When HfAg$_5$ in #189 is calculated with LDA, the volume is 16.6 Å3/atom.
We ran r²SCAN on LaNi2Ga2 in I4/mmm and found that its volume is 17.6 Å3/atom.
We ran r²SCAN on Mg$_2$RuGa$_3$ in #166 (ε$_{biax}$ = -2% in the (0001) plane) and found that its D(E) averaged from about 0.2 eV below to about 0.2 eV above E$_F$ is 0.348 states/eV per atom, its elastic strain energy is 8.079 meV per atom and its half-trace of the in-plane stress tensor (compression negative) is -4.130 GPa.
When BaMg2Cu2 in I4/mmm is calculated with BEEF-vdW, the calculated band gap is 0.00 eV.
When ZnGaAsO in #29 is calculated with HSE, the CBM effective mass is 0.12 mₑ.
We ran PET-OMAD-S (machine-learned potential) on Nb$_3$C$_2$ in #167 and found that its C$_{44}$ is 128.8 GPa, its Poisson's ratio ν$_H$ in the Hill approximation is 0.277, its longitudinal acoustic velocity (polycrystalline average) is 7.221 km s⁻¹, its transverse wave speed c$_T$ in a polycrystalline solid is 4.008 km s⁻¹ and its elastic Debye temperature θ$_D$ is 569.2 K.
We ran r²SCAN on CsAlSi in #187 and found that its hole effective mass (harmonic mean over directions) is 0.562 mₑ.
When AlB2-type ScZn$_2$ (ε$_{biax}$ = -3% in the (0001) plane) is calculated with r²SCAN, the relative change in the (0001) interplanar spacing is 2.380 %.
We ran r²SCAN on Pt9CdIn2 in P-3m1 and found that its mass per unit volume is 17.99 g/cm³, its mean nearest-neighbor separation is 2.821 Å, its lattice constant a is 5.675 Å, its unit-cell edge length c is 6.941 Å, its mean bond length at the In site for 12-fold coordination is 2.833 Å and its mean bond length at the Cd site for 12-fold coordination is 2.842 Å.
When Sr$_2$Li$_2$HfSe$_5$ in #12 (ε$_{biax}$ = -1.5% in the (001) plane) is calculated with GGA-PBEsol, the elastic strain energy is 3.229 meV per atom and the half-trace of the in-plane stress tensor (compression negative) is -1.480 GPa.
We ran GGA-PBEsol on AuBa2N in #166 and found that its lowest zone-centre optic mode frequency (negative when imaginary) is 54.04 cm-1.
When Al$_2$SSe$_2$ in #8 is calculated with DD-RSH-CAM, the calculated band gap is 2.80 eV.